First-principles data

* Re at the Rh/TiN coincidence phase boundary with (111) planes facing each other and Ti-terminated TiN, substitution at the most compressed Rh site, coverage one solute per 1.00 nm², 16 and 13 surface cells matched, relative rotation 13.9°, TiN strained -0.4% and -0.4%: r²SCAN (remark: not checked against measurements; an idealized interface, with no sites tried inside the TiN) segregation energy from a substitutional site in bulk Rh (negative if bound) 0.25 eV
* C [Fd-3m], W substitutional (WC), N↑ − N↓ equivalent to 0 μB at q = +2 and 1 μB at q = +1: HSE06 (remark: such values missed their lab check) emission width at 0 K (electron capture at charge +2) 0.16 eV
* Ir [Fm-3m], Mn substitutional (MnIr), supercell with 108 lattice sites: r²SCAN magnetic moment of Mn 3.54 μB
* amorphous Ga-Zn oxide (Ga:Zn = 1:2), Zn atom (bonded to 4 O; to 3 O without the defect; 2.45 Å from the defect) at interstitial H (charge -1; as a hydroxyl; nearest metals Zn at 2.4 Å, Zn at 2.5 Å, Zn at 2.6 Å, Zn at 2.6 Å and Ga at 3.2 Å): HSE06 on r²SCAN geometries (remark: such values missed their lab check; a learned potential made the glass; metals trap two of the electrons, and in HSE06 such forms are almost never as stable as charge +1; includes a lasting rearrangement of the glass; the sign means little, as η is near 1) quadrupole coupling C_Q of ⁶⁷Zn 24.7 MHz
* niobium boride (NbB2) [P6/mmm], Cl bound to the B vacancy, Cl adjacent to 1 B: r²SCAN (remark: not checked against measurements; the real crystal is probably full of vacancies, unlike this ideal one; the small cell strains the interstitial, raising its energy) binding energy of interstitial Cl to the vacancy (positive if they attract, without zero-point energy) 3.36 eV, binding energy of interstitial Cl to the vacancy (positive if they attract, with zero-point energy) 3.39 eV
* a single Au adatom on Ti(0001) under 3% of biaxial tension: r²SCAN+rVV10 (remark: not checked against measurements) hopping diffusion barrier in the easiest direction 0.126 eV
* amorphous HfO2 on amorphous In2O3, In atom (bonded to 5 O at 2.08 to 2.19 Å; 2.3 Å from the defect's centre; 1.3 Å into the amorphous In2O3 from the interface) at an O vacancy (charge +2; 2.6 Å into the amorphous In2O3 from the interface) in a stack: HSE06 ΔSCF (remark: atoms' shifts narrowly missed their lab check; one small model of the interface; includes a wider rearrangement of the stack) core-level In 3d binding-energy shift (relative to the mean line inside the amorphous In2O3 without the defect) 0.42 eV
* Si-Si bond oxidation by H2SO5 in water (silicon cluster model SiH(SiH3)(OH)-SiH3), 3 more explicit waters, c(etchant) = 1 mol/L, etchant preassembled, oxidation in multiple steps: ωB97M-V/SMD//B3LYP-D4 (remark: this method missed its lab check) Gibbs energy of the reactant complex relative to the separated reactants (25 °C) 17.0 kJ/mol, Gibbs energy of the first transition state relative to the separated reactants (Si-O forms and H transfer, 25 °C) 67.8 kJ/mol, Gibbs energy of the intermediate relative to the separated reactants (adduct, 25 °C) 39.4 kJ/mol, Gibbs energy of the product complex relative to the separated reactants (25 °C) -518.3 kJ/mol